* ordered CoS0.5Te0.5 [P-4m2]: HSE06 mean density of states in a window of roughly ±0.2 eV centred on EF 0.435 states/eV per atom, average vF 2.730 10⁵ m/s